Task: estimate the r2SCAN result for Cr substituting for V in VWMoRu (F-43m) (1 in 8).
Answer: unit-cell parameter a 6.162 Å, average of the 8 shortest interatomic distances from the doping site 2.707 Å and ΔV/V (per-atom volumes) 0.273 %

Q: What does r2SCAN give for Ni substituting for Pd in BaPdSnSi2 (I4mm) (1 in 5)?
A: The unit-cell parameter a is 4.593 Å, the lattice constant c is 10.54 Å, the average of the 5 shortest interatomic distances from the doping site is 2.398 Å and the ΔV/V (per-atom volumes) is -1.424 %.

Q: What does r2SCAN give for O substituting for N (next to 3 Hf and 3 Zr) in Hf3Zr4TiN8 (R-3m) (1 in 16)?
A: The unit-cell parameter a is 6.391 Å, the lattice constant c is 15.74 Å, the average of the 6 shortest interatomic distances from the doping site is 2.325 Å and the ΔV/V (per-atom volumes) is 0.054 %.

Task: estimate the r2SCAN result for a gallium-on-silicon substitution (Ga_Si) (next to 6 Co, 1 Fe and 6 Si) in FeCo₃Si₄ (R3, rhombohedral) (1/16 substitution).
Answer: unit-cell parameter a 6.253 Å, lattice constant c 7.654 Å, average of the 13 shortest interatomic distances from the doping site 2.572 Å and ΔV/V (per-atom volumes) 1.574 %

Q: What does r2SCAN give for Ba2TiRuO6 (I4/mmm)?
A: The unit-cell parameter a is 5.652 Å and the lattice constant c is 7.994 Å.

Q: What does r2SCAN give for a tungsten-on-nickel substitution (W_Ni) in Ni₂SiO₄ (Fd3̄m, cubic) (25% W-doped)?
A: The unit-cell parameter a is 8.210 Å, the average of the 6 shortest interatomic distances from the doping site is 2.124 Å and the ΔV/V (per-atom volumes) is 6.321 %.

Q: What does HSE06 give for hexagonal YH₃O₃?
A: The unit-cell parameter a is 6.295 Å, the lattice constant c is 3.516 Å, the density ρ is 3.851 g/cm³, the average nearest-neighbor distance is 1.167 Å and the shortest interatomic distance is 0.962 Å.
Experiment gives it a = 6.245, c = 3.53 Å (hexagonal) and a density of 3.9 g/cm³.

Q: What does r2SCAN give for MgRhCu2 (P4/mmm)?
A: The unit-cell parameter a is 3.704 Å and the lattice constant c is 3.859 Å.

Q: What does PBEsol give for a (100) film of Ca₄Sb₂N (thickness: approx. 10 Å, indexing: ordered cell)?
A: The unit-cell parameter a is 4.733 Å, the unit-cell edge length b is 15.82 Å, the average nearest-neighbor distance is 2.619 Å and the distance between the outermost atomic planes is 7.467 Å.

Q: What does r2SCAN give for Fe2PtNi9 (Cmmm)?
A: The unit-cell parameter a is 5.039 Å, the unit-cell edge length b is 15.13 Å, the lattice constant c is 3.531 Å, the density ρ is 10.30 g/cm³, the average nearest-neighbor distance is 2.468 Å and the Fe–neighbour distance averaged over the 12 closest atoms is 2.493 Å.

Q: What does r2SCAN give for a scandium-on-zirconium substitution (Sc_Zr) in Ba₃Zr₂PbO₉ (P3̄m1, trigonal) (1/6 substitution)?
A: The unit-cell parameter a is 5.978 Å, the lattice constant c is 7.327 Å, the average of the 6 shortest interatomic distances from the doping site is 2.105 Å and the ΔV/V (per-atom volumes) is -0.042 %.

Q: What does PBEsol give for W substituting for Pu in PuSb (Fm-3m) (6.25% W)?
A: The unit-cell parameter a is 6.112 Å, the average of the 6 shortest interatomic distances from the doping site is 2.855 Å and the ΔV/V (per-atom volumes) is -2.140 %.

Q: What does r2SCAN give for Zr₂VFe₃ (P6₃/mmc, hexagonal) (remark: doubtful)?
A: The unit-cell parameter a is 5.091 Å, the lattice constant c is 8.216 Å, the density ρ is 7.220 g/cm³, the average nearest-neighbor distance is 2.651 Å and the shortest interatomic distance is 2.493 Å.

Q: What does HSE06 give for LaLu₂AlO₆ (Pmn2₁, orthorhombic)?
A: The unit-cell parameter a is 8.620 Å, the unit-cell edge length b is 5.569 Å, the lattice constant c is 5.550 Å, the density ρ is 7.628 g/cm³, the average nearest-neighbor distance is 1.977 Å and the shortest interatomic distance is 1.803 Å.

Q: What does PBEsol give for a silver-on-tungsten substitution (Ag_W) in tetragonal WO₃ (P4/ncc, tetragonal) (1/8 substitution)?
A: The unit-cell parameter a is 5.300 Å, the lattice constant c is 7.681 Å, the average of the 5 shortest interatomic distances from the doping site is 1.987 Å and the ΔV/V (per-atom volumes) is -0.509 %.

Task: estimate the r2SCAN result for Cr3Si (Pm-3n).
Answer: unit-cell parameter a 4.480 Å
In experiments on it, a = 4.564 Å (A15, X-ray diffraction).

Q: What does r2SCAN give for a mercury-on-gallium substitution (Hg_Ga) in α-Ga₂O₃ (1/16 substitution)?
A: The unit-cell parameter a is 5.034 Å, the lattice constant c is 13.54 Å, the average of the 6 shortest interatomic distances from the doping site is 2.234 Å and the ΔV/V (per-atom volumes) is 2.776 %.

Q: What does r2SCAN give for PdPt2NiGe2 (P3m1)?
A: The unit-cell parameter a is 4.006 Å and the lattice constant c is 6.497 Å.

Task: estimate the PBEsol result for Ga substituting for Pb (site 1 of 4) in Pb7Se5Te2 (C2/m) (1 in 21).
Answer: unit-cell parameter a 7.546 Å, unit-cell edge length b 4.362 Å, lattice constant c 25.10 Å, average of the 6 shortest interatomic distances from the doping site 2.877 Å and ΔV/V (per-atom volumes) -1.339 %

Q: What does r2SCAN give for a chromium-on-copper substitution (Cr_Cu) in Cu3Au-type PtCu₃ (1/24 substitution)?
A: The unit-cell parameter a is 3.692 Å, the average of the 12 shortest interatomic distances from the doping site is 2.632 Å and the ΔV/V (per-atom volumes) is 0.731 %.

Q: What does PBEsol give for a nickel-on-iron substitution (Ni_Fe) in NpFe₂Si₂ (I4/mmm, tetragonal) (1/10 substitution)?
A: The unit-cell parameter a is 3.890 Å, the lattice constant c is 9.377 Å, the average of the 4 shortest interatomic distances from the doping site is 2.261 Å and the ΔV/V (per-atom volumes) is 0.155 %.

Q: What does HSE06 give for NaPS₃ (P2₁/m, monoclinic)?
A: The unit-cell parameter a is 6.884 Å, the unit-cell edge length b is 8.034 Å and the lattice constant c is 9.145 Å.

Task: estimate the r2SCAN result for a zirconium-on-zinc substitution (Zr_Zn) in ZnO (1/18 substitution).
Answer: unit-cell parameter a 3.283 Å, lattice constant c 5.273 Å, average of the 4 shortest interatomic distances from the doping site 1.991 Å and ΔV/V (per-atom volumes) 3.546 %

Q: What does r2SCAN give for V₄N₂PAs (P6̄m2, hexagonal)?
A: The unit-cell parameter a is 3.063 Å, the lattice constant c is 11.10 Å, the density ρ is 6.219 g/cm³, the average nearest-neighbor distance is 2.144 Å and the shortest interatomic distance is 2.003 Å.

Task: estimate the r2SCAN result for a vanadium-on-copper substitution in stannite Cu₂ZnGeS₄ (I4̄2m, tetragonal) (1/10 substitution).
Answer: unit-cell parameter a 5.304 Å, lattice constant c 10.72 Å, average of the 4 shortest interatomic distances from the doping site 2.280 Å and ΔV/V (per-atom volumes) 1.856 %

Task: estimate the r2SCAN result for Ca₂Mg₃Ag (P6₃/mmc, hexagonal).
Answer: unit-cell parameter a 6.117 Å, lattice constant c 9.624 Å, density ρ 2.779 g/cm³, average nearest-neighbor distance 3.136 Å and shortest interatomic distance 2.966 Å

Task: estimate the PBEsol result for a lanthanum-on-thorium substitution (La_Th) in Rb₂CaThSe₄ (P2/m, monoclinic) (1/4 substitution).
Answer: unit-cell parameter a 7.407 Å, unit-cell edge length b 4.341 Å, lattice constant c 8.257 Å, average of the 6 shortest interatomic distances from the doping site 2.990 Å and ΔV/V (per-atom volumes) 0.436 %

Task: estimate the r2SCAN result for a bromine-on-oxygen substitution (Br_O) in BaCu₂O₂ (I4₁/amd, tetragonal) (1/12 substitution).
Answer: unit-cell parameter a 5.734 Å, lattice constant c 10.47 Å, average of the 2 shortest interatomic distances from the doping site 2.516 Å and ΔV/V (per-atom volumes) 4.505 %

Q: What does PBEsol give for a vanadium-on-cobalt substitution in Li₂Co₃NbO₈ (P6₃mc, hexagonal) (1/6 substitution)?
A: The unit-cell parameter a is 5.714 Å, the lattice constant c is 9.331 Å, the average of the 6 shortest interatomic distances from the doping site is 1.948 Å and the ΔV/V (per-atom volumes) is 1.665 %.

Task: estimate the r2SCAN result for a titanium-on-gallium substitution (Ti_Ga) in ZnGaNO (Pca2₁, orthorhombic) (1/8 substitution).
Answer: unit-cell parameter a 5.588 Å, unit-cell edge length b 6.448 Å, lattice constant c 5.226 Å, average of the 4 shortest interatomic distances from the doping site 1.910 Å and ΔV/V (per-atom volumes) 1.472 %

Q: What does r2SCAN give for Ga substituting for Pt in CrPtPd6 (P4/mmm) (1 in 4)?
A: The unit-cell parameter a is 5.497 Å, the lattice constant c is 3.927 Å, the average of the 12 shortest interatomic distances from the doping site is 2.740 Å and the ΔV/V (per-atom volumes) is -0.295 %.

Task: estimate the r2SCAN result for a boron-on-germanium substitution (B_Ge) in NaGaGeS₄ (I4̄, tetragonal) (1/4 substitution).
Answer: unit-cell parameter a 6.160 Å, lattice constant c 8.759 Å, average of the 4 shortest interatomic distances from the doping site 1.930 Å and ΔV/V (per-atom volumes) -2.001 %